[DFT (r2SCAN)] Al3PAsSb (P3m1, no. 156), neutral vacancy on the Sb sublattice (VSb), supercell size: 24 atoms: largest local spin magnetic moment μ_spin = 0.079 μ_B
[DFT (PBEsol)] (0001) EuCd2As2 surface (P-3m1, no. 164), film 14.2 angstroms in thickness: largest local spin magnetic moment μ_spin = 6.769 μ_B
[DFT (PBEsol)] GeSi2N4 (Pm, no. 6), neutral vacancy on the Ge sublattice (VGe) (site 2 of 2), supercell size: 28 atoms (remark: doubtful): largest local spin magnetic moment μ_spin = 0.678 μ_B
[revTPSS] H4MnO2Cl2 (C2/m, no. 12) (remark: not the ground state): largest local spin magnetic moment μ_spin = 4.465 μ_B
[DFT-LDA] MnTe (Cmc2_1, no. 36): largest local spin magnetic moment μ_spin = 4.474 μ_B [experimental value: MnTe (NiAs type, P63/mmc): ordered moment 5 μB (for Mn)]
[DFT-LDA] MnBiSbTe4 (R3m, no. 160), freestanding sheet, number of layers: 1: largest local spin magnetic moment μ_spin = 4.562 μ_B
[DFT (PBE)] CdMnO2 (R-3m, no. 166) (remark: not the ground state): largest local spin magnetic moment μ_spin = 4.400 μ_B
[WC] Cd2AlCr3S8 (R-3m, no. 166): largest local spin magnetic moment μ_spin = 2.899 μ_B
[DFT (PBEsol)] (001) monoclinic NiWO4 surface, film 9.8 angstroms in thickness: largest local spin magnetic moment μ_spin = 1.515 μ_B
[LDA+U] NaCoZr2F11 (C2/m, no. 12): largest local spin magnetic moment μ_spin = 2.696 μ_B
[vdW-DF-cx] Ge3Si3N8 (P-6, no. 174), C substitutional on N (CN) (next to 3 Ge), 1 out of 16: largest local spin magnetic moment μ_spin = 0.693 μ_B
[r2SCAN+rVV10] VNbO4 (I4_1md, no. 109): largest local spin magnetic moment μ_spin = 1.464 μ_B
[DFT (PBEsol)] CdMnSe2 (Cm, no. 8): largest local spin magnetic moment μ_spin = 4.021 μ_B
[DFT (r2SCAN)] rutile GeO2 (P4_2/mnm, no. 136), N substitutional on O (NO), 1 out of 16 (remark: doubtful): largest local spin magnetic moment μ_spin = 0.626 μ_B
[DFT-LDA] Na2FeO4 (Cmcm, no. 63): largest local spin magnetic moment μ_spin = 1.337 μ_B
[r2SCAN+D3(BJ)] stranskiite (CuZn2As2O8), (001)-oriented surface, film 6.3 angstroms in thickness: largest local spin magnetic moment μ_spin = 0.675 μ_B